formula, space group, functional, atomic volume [Å3/atom]
Al5GaTe6, Cm, r2SCAN+D3(BJ), 31.2
Ru4Rh, P-3m1, MACE-MPA-0 (machine-learned potential), 13.9